Calculated properties

Crystal & Space group & System & Method & Remark & Result \\
\hline
clean Mo(110) & - & C atom (bonded to H, 2 C and Co, and to 2 Mo of the surface) of intact adsorbed CoCp2, 0.89 nm⁻² coverage & RPBE ΔSCF on r²SCAN+rVV10 geometries & not checked against measurements; partly dissociated, with a bond stretched by over 18% & core-level C 1s binding-energy shift (relative to C bonded to 4 H in gaseous CH4, after adding the adsorbate-free surface's work function) -1.52 eV \\
gas-phase dissociation ZnMe(vinyl) → Zn(vinyl) + CH3 & - & - & ωB97M-V//ωB97X-D3(BJ) & not checked against measurements & bond dissociation energy at 0 K 3.22 eV \\
clean Pt(111) & - & one impact of a neutral 6.8 eV Xe atom, incidence angle 45° from the surface normal, impact parameters 0.89 and 1.11 Å to two top-layer Pt atoms, slab at 0 K, depth measured from the topmost host atom, positive inward & r²SCAN molecular dynamics & one trajectory, not a mean & kinetic energy of the slab (at 357.9 fs) 1.62 eV \\
AbA BaB AbA BaB AbA-stacked 5-layer MoS$_2$ & - & bottom-up stacking notation, uppercase anions & r²SCAN+rVV10 & not checked against measurements & conduction band minimum relative to the vacuum above (at 0.53 of the way from Γ to K) -4.429 eV; share of the conduction band minimum on layer 1 from the bottom 8 %; share of the conduction band minimum on layer 2 from the bottom 25 %; share of the conduction band minimum on layer 3 from the bottom 34 %; share of the conduction band minimum on layer 4 from the bottom 25 %; share of the conduction band minimum on layer 5 from the bottom 8 % \\
amorphous InGaZnO4 of low density (5.24 g/cm³) & - & In atom (bonded to 4 O; 2.72 Å from the defect) at an O vacancy holding two H (charge 0; as two H on metals; the missing O was bonded to 1 In, 1 Ga and 1 Zn; nearest metals Ga at 1.7 Å, Zn at 1.8 Å, In at 2.7 Å, Zn at 2.8 Å and In at 3.5 Å) & r²SCAN & such values missed their lab check, which had only other elements; a learned potential made the glass & quadrupole coupling C_Q of ¹¹⁵In 500 MHz; field-gradient asymmetry η 0.30 \\
Ru$_2$YP$_2$ & I4/mmm, no. 139 & r²SCAN geometry & GGA-PBEsol & - & ballistic conductance per area (across the (001) plane) 0.571 ×10¹⁵ S/m²; ballistic conductance per area (across the (100) plane) 0.419 ×10¹⁵ S/m²; ballistic conductance per area (across the (110) plane) 0.399 ×10¹⁵ S/m²; ballistic conductance per area (across the (101) plane) 0.452 ×10¹⁵ S/m²; ballistic conductance per area (across the (111) plane) 0.429 ×10¹⁵ S/m² \\
bare NiSi(010), in the setting Pnma, whose b is the shortest axis & - & C atom (bonded to O and W, and to Ni of the surface; one of 2 alike) of intact adsorbed W(CO)6, coverage 0.89 per nm² & PBEsol ΔSCF on r²SCAN+rVV10 geometries & its lab check passed, but had no case like this; the thin slab distorts; the surface is metastable, as it has a lower form; a bond of the surface opens & core-level C 1s binding energy (from the Fermi level, calibrated to one measured line) 285.88 eV \\
5-atom antimony cluster on the (0001) surface of ruthenium & - & minimum-energy piled-up or vertical arrangement & r²SCAN+rVV10 & the program warned about an electronic state & shortest Sb-Sb distance within the cluster 2.97 Å; shortest distance to a surface Ru atom 2.58 Å; net Bader charge on the cluster 0.72 e; net Hirshfeld spin moment on the cluster 0.0 μB; adhesion energy against the free cluster frozen in this shape (positive if bound) 12.23 eV \\
CuAl2 & I4/mcm & Zr on Cu's site, rich limits set by the pure elements or spontaneous vacancies, ignoring other compounds & PBEsol on r²SCAN geometries & not checked against measurements & solution energy (Cu-rich, Zr from bulk Zr) 1.80 eV; solution energy (Al-rich, Zr from bulk Zr) 1.27 eV \\
Hf$_{0.5}$Zr$_{0.5}$O$_2$:Sr (Pca2₁, 6.25% cation-site substitution, 3.12% of O sites vacant for charge balance) & - & mechanically free, single Hf$_{15}$Zr$_{15}$Sr$_2$O$_{62}$ SQS, monodomain, long axis as 1, polarization as 3, sign of P taken from the fluorite reference & r²SCAN & not checked against measurements & elastic constant C11 337 GPa; elastic constant C22 348 GPa; elastic constant C33 356 GPa; elastic constant C23 115 GPa; elastic constant C13 105 GPa; elastic constant C12 130 GPa \\
bare Cu(111) & - & reaction [C11H19O2]* + Hf(NMe2)4 → NMe2* + [C11H19O2]Hf(NMe2)3* (Hf(NMe2)4 = tetrakis(dimethylamido)hafnium) at a full inhibitor layer of 2,2,6,6-tetramethyl-3,5-heptanedione (enol) (bound by Hthd → C11H19O2* + ½ H2; 1.3 per nm²), 1.48 nm² cell, gas at 10 Pa & transition-state theory on optB88-vdW//r²SCAN+rVV10 & not checked against measurements; an unconfirmed saddle; with estimated vibrations & log10 of the rate constant of the reaction from the adsorbed state in s⁻¹ (250 °C) 12.5; log10 of the forward rate per site in s⁻¹, ignoring the reverse reaction (250 °C) 4.1 \\
a-GaZnO (Ga:Zn = 1:1) & - & O vacancy holding one H (charge 0; as H on metal; the missing O was bonded to 1 Ga and 3 Zn; nearest metals Zn at 1.7 Å, Zn at 2.0 Å, Ga at 2.2 Å, Zn at 2.3 Å and Ga at 3.3 Å) & r²SCAN & not checked against measurements; a learned potential made the glass; this form is never the stable one in HSE06 & standard deviation of the whole ESR pattern from In, Ga and H hyperfine splittings 82.0 mT; standard deviation of the whole ESR pattern from In, Ga and H hyperfine splittings (without the nucleus that adds most) 0.9 mT; participation ratio of the spin (as a share of a cell of about 160 atoms) 0.040 \\